Calculated properties

CdZnSSe (No. 25), +2% biaxial strain in the (010) plane | DFT (PBE) | longest distance from Se to its first shell of neighbours: 2.679 Å | strain normal to the (010) plane: -1.556 %